Computed values

formula & symmetry & system & functional & remark & result \\
\hline
α-cristobalite SiO2(101) with 4.9 single silanols per nm² & - & C atom (in a molecule with no bond to the surface; bonded to 3 H and C; one of 2 alike) of intact adsorbed SiMe3(NEt2), coverage 0.61 per nm² & PBEsol ΔSCF on r2SCAN+rVV10 geometries & not checked against measurements & core-level C 1s binding-energy shift (relative to C bonded to 3 H and C in gaseous SiMe3(NEt2)) -0.07 eV \\
wurtzite aluminum nitride & P63mc & pair made of a Be dopant on an Al site and H at an interstitial site (Be_Al–H_i), charge -1, spin 1/2, about Cs symmetry, nucleus: N with 4 Al at 1.87 to 1.92 Å and 1 H at 2.14 Å, 2.14 Å from the atom with the most spin & PBEsol on HSE06 geometries & this charge is never the stable one & ¹⁴N Fermi contact hyperfine constant 9.68 MHz; ¹⁴N anisotropic hyperfine constant b (A∥ = a + 2b) 2.87 MHz; e²Qq/h (¹⁴N) 0.16 MHz; ∫(ρ↑ − ρ↓) dV over the atom's Voronoi cell 0.053 electrons \\
HfZrO4 & Pc & Al on Zr's site next to Ti on Hf's site, polar orthorhombic phase, Hf and Zr in alternate (001) planes, charge 0, spin 1/2, about C1 symmetry, nucleus: Zr with 7 O at 2.03 to 2.30 Å, 3.69 Å from the atom with the most spin & PBEsol on HSE06 geometries & a lower, rearranged state exists; the sign means little, as η is near 1 & CQ(⁹¹Zr) 19.7 MHz \\
amorphous oxide of In and Ga in the atomic ratio 1:1 & - & H atom (of a hydroxyl; nearest O at 1.110 and 1.260 Å; its O has Ga at 1.83 Å (which has 4 O), In at 2.16 Å (6 O), In at 2.26 Å (7 O)) at interstitial H (charge +1; as a hydroxyl; nearest metals Ga at 2.4 Å, Ga at 2.5 Å, In at 2.6 Å, In at 2.6 Å and In at 2.7 Å) & r²SCAN & such values missed their lab check, which had only other elements; a learned potential made the glass & quadrupolar coupling C_Q(²H) 0.055 MHz; EFG tensor asymmetry 0.22 \\
baddeleyite (zirconia) & - & pair made of a C dopant on an O site and a Hf dopant on a Zr site (C_O–Hf_Zr), defect charge +4, O site with CN = 3, C1 point symmetry & PBEsol at r2SCAN's lattice & the structure may be metastable in r2SCAN & average distance between the defect C atom and 2 neighboring O atoms 1.316 Å \\
F-43m GaSb containing 2.7×10²⁰ cm⁻³ of C_Sb defects (1.56% of Sb sites) & - & periodic dopant array, charge state q = 0, cell fixed to the undoped r2SCAN+rVV10 lattice, no SOC & LAK on r2SCAN geometries & the same calculation in HSE06 missed its lab check & calculated Eg(charged) − Eg(neutral) for the undoped host with as many holes in jellium -0.003 eV; blue shift of the absorption edge of the undoped host at the same hole concentration in jellium 0.317 eV; optical mass of the pristine host at the same hole density with compensating jellium 0.311 m₀; unscreened ħω_p (undoped host, same hole concentration in jellium) 1.10 eV \\
clean InP(110) slab & - & F atom (in F3S, which has no bond to the surface; bonded to S; F-S 1.53 Å) of reacted SF6 (split into F3S (with no bond to the surface), 2 × F (on In) and F (on P)), surface coverage 0.68 nm⁻² & r2SCAN ΔSCF on r2SCAN+rVV10 geometries & not checked against measurements; other products may be lower & initial-state contribution to the F 1s core-level shift relative to F bonded to S in gas-phase SF6 0.84 eV \\
perovskite BaZrO3 with 1 Al for Zr and 1 F for O in 8 formula units & - & lowest arrangement found, stress-free, space group P4, pseudocubic axes a ≤ b ≤ c & GGA-PBEsol & the same calculation in PBEsol on the r2SCAN+rVV10 structure missed its lab check; its symmetry isn't settled & ε∞,aa 4.78; ε∞ along b 4.78; electronic (ion-clamped) permittivity along c 4.77 \\
polar o-HfO2 with 6.25% of the cations replaced by In and 1.56% of the O sites left vacant as compensation & - & (111)-oriented film at -2% epitaxial strain, biaxial, one Hf30In2O63 special quasirandom structure, uniform switching through the Pbcm phase, oxygen ions passing through the cation planes & GGA-PBEsol & not checked against measurements & ferroelectric switching energy barrier 158.5 meV per formula unit; reaction energy of polarization switching, E_final − E_initial, without dopant rearrangement 9.2 meV per formula unit; spontaneous polarization Ps (half the switched charge along c) 66.8 μC/cm² \\
amorphous oxide of In and Ga in the atomic ratio 1:5 & - & Ga atom (bonded to 4 O; to 5 O without the defect; 2.44 Å from the defect) at an O vacancy (charge +2; the missing O was bonded to 1 In and 2 Ga; nearest metals Ga at 2.2 Å, Ga at 2.4 Å, Ga at 2.8 Å, Ga at 2.8 Å and In at 2.9 Å) & HSE06 on r2SCAN geometries & such values missed their lab check; a learned potential made the glass & gallium-71 quadrupolar coupling C_Q -16.6 MHz \\
interstitial Ag in amorphous HfO2 & - & net charge +1, mean of the cells & DD-PBE0 on r2SCAN geometries & not checked against measurements; a learned potential made the glass; a lower path may be missing; the glass settles at the lowest site, which raises the barrier & barrier to diffuse 10 Å from its lowest-energy site 2.78 eV \\
amorphous oxide of In and Zn in the atomic ratio 2:1 & - & O atom (bonded to 4 In; 2.59 Å from the defect) at interstitial H (charge -1; as H on metal; nearest metals In at 1.9 Å, In at 1.9 Å, In at 2.5 Å, In at 3.1 Å and In at 3.4 Å) & r²SCAN & not checked against measurements; a learned potential made the glass; the structure isn't a minimum in HSE06; usually not the lowest form at this charge; includes a lasting rearrangement of the glass; without the cell's charged background, about 0.2 eV higher per unit of positive charge; with the core hole its sign may differ & initial-state oxygen 1s core-electron binding energy minus its mean value in the film without defects 0.33 eV; initial-state oxygen 1s core-electron binding energy minus that of the same atom without the defect -0.09 eV \\